Computed values

AlCu intermetallic (P4/mmm, tetragonal) was studied in DFT (PBEsol), where its density of states N(E) averaged over approximately E_F ± 0.2 eV equals 0.300 states/eV per atom and its mean Fermi velocity ⟨v_F⟩ equals 9.111 10⁵ m/s. sudburyite (PdSb) (P6₃/mmc, hexagonal) (at 1 GPa) was studied in WC, where its density of states N(E) averaged over approximately E_F ± 0.2 eV equals 0.457 states/eV per atom and its mean Fermi velocity ⟨v_F⟩ equals 7.607 10⁵ m/s.